1T-ZrTe2 in P-3m1 / r2SCAN+rVV10 / width of hyperbolic range: 0.01 eV / mean interband ε2 from 800 to 2500 nm: 15